## 1:2 ordered perovskite barium magnesium niobate, titanium replacing niobium, dopant: Ti, 25%
optB88-vdW+U results
remark: doubtful: the cells may be in different spin or electronic states, so their differences needn't come from the stated change
net spin magnetic moment per cell: 0.500 μ_B
highest spin moment of any atom: 0.079 μ_B

## ScInN2 (space group R-3m), neutral nitrogen vacancy, calculated in a cell of 28 atoms
GGA-PBEsol results
remark: doubtful
net spin magnetic moment per cell: 0.246 μ_B
highest spin moment of any atom: 0.016 μ_B

## GaAlAsSb (space group R3m), neutral arsenic antisite on the gallium site, +0.8% biaxial strain in the (0001) plane of the ordered structure, 28-atom supercell
r²SCAN results
remark: doubtful
net spin magnetic moment per cell: 0.000 μ_B

## zinc-blende ZnS, neutral hydrogen at an interstitial site, calculated in a cell of 32 atoms
GGA-PBE results
net spin magnetic moment per cell: 0.926 μ_B
highest spin moment of any atom: 0.191 μ_B

## Na2AgSb (space group Cmcm), germanium replacing antimony, dopant: Ge, 25%
r²SCAN results
remark: doubtful: the moment doesn't fit the electron count, so bands are partly filled on this k-mesh
net spin magnetic moment per cell: 0.875 μ_B
highest spin moment of any atom: 0.200 μ_B

## Sn2PtSe6 (space group P-3m1), Ga substituting for Sn, 1 in 8
PBE+D3(BJ) results
remark: doubtful
net spin magnetic moment per cell: 0.429 μ_B
highest spin moment of any atom: 0.023 μ_B

## spinel tricobalt tetroxide, neutral cobalt vacancy (4-fold site), calculated in a cell of 28 atoms
GGA-PBEsol results
remark: not the ground state
net spin magnetic moment per cell: 11 μ_B
highest spin moment of any atom: 2.410 μ_B

## Sn3Si4Ge7 (space group I-4m2), neutral tin vacancy (site 2 of 2), calculated in a cell of 28 atoms
DFT-LDA results
remark: doubtful
net spin magnetic moment per cell: 0.000 μ_B